- F-43m YPtSb(110) on Pnma GdScO3(001): r2SCAN+rVV10 with HSE06 band edges (remark: 4f levels left out) Ev(YPtSb) - Ev(GdScO3) 3.65 eV, Ec(YPtSb) - Ec(GdScO3) -1.99 eV
- P-1 Ca2V2O7(001) on Cmce BaB2Se6(001): r2SCAN+rVV10 with HSE06 band edges Ev(Ca2V2O7) - Ev(BaB2Se6) -2.77 eV, Ec(Ca2V2O7) - Ec(BaB2Se6) -0.855 eV
- P-3m1 BaMg2As2(0001) on Fm-3m CaF2(110), fit 3: r2SCAN+rVV10 with HSE06 band edges Ev(BaMg2As2) - Ev(CaF2) 6.30 eV, Ec(BaMg2As2) - Ec(CaF2) -1.62 eV
- tetragonal lithium cyanamide (101)/orthorhombic magnesium germanium nitride (100) interface: r2SCAN+rVV10 with HSE06 band edges Ev(Li2CN2) - Ev(MgGeN2) -1.20 eV, Ec(Li2CN2) - Ec(MgGeN2) -0.452 eV
- Pnma Ca2Ge(100) on Fm-3m BaSe(100): r2SCAN+rVV10 with HSE06 band edges Ev(Ca2Ge) - Ev(BaSe) 2.32 eV, Ec(Ca2Ge) - Ec(BaSe) 0.345 eV
- tetragonal silver aluminum telluride (101)/hexagonal molybdenum ditelluride (0001) interface: r2SCAN+rVV10 with HSE06 band edges Ev(AgAlTe2) - Ev(MoTe2) -0.111 eV, Ec(AgAlTe2) - Ec(MoTe2) 0.642 eV
- orthorhombic Rb2Se3 (110)/tetragonal Ag2BaGeS4 (100) interface: r2SCAN+rVV10 with HSE06 band edges Ev(Rb2Se3) - Ev(Ag2BaGeS4) -0.240 eV, Ec(Rb2Se3) - Ec(Ag2BaGeS4) -0.323 eV
- trigonal CaMg2As2 (0001)/rhombohedral Bi2Te2Se (0001) interface: r2SCAN+rVV10 with HSE06 band edges Ev(CaMg2As2) - Ev(Bi2Te2Se) 1.14 eV, Ec(CaMg2As2) - Ec(Bi2Te2Se) 2.69 eV
- orthorhombic strontium zirconate (001)/orthorhombic lanthanum lutetium oxide (100) interface: r2SCAN+rVV10 with HSE06 band edges Ev(SrZrO3) - Ev(LaLuO3) -0.352 eV, Ec(SrZrO3) - Ec(LaLuO3) -1.60 eV
- tetragonal MgAs4 (100)/hexagonal zinc oxide (10-10) interface: r2SCAN+rVV10 with HSE06 band edges Ev(MgAs4) - Ev(ZnO) 2.25 eV, Ec(MgAs4) - Ec(ZnO) 1.13 eV
- Ama2 Sr2GeSe4(100) on Pnma MoO3(100): r2SCAN+rVV10 with HSE06 band edges Ev(Sr2GeSe4) - Ev(MoO3) 2.49 eV, Ec(Sr2GeSe4) - Ec(MoO3) 1.92 eV
- tetragonal SrTiN2 (001)/cubic zinc sulfide (100) interface: r2SCAN+rVV10 with HSE06 band edges Ev(SrTiN2) - Ev(ZnS) 0.964 eV, Ec(SrTiN2) - Ec(ZnS) -0.523 eV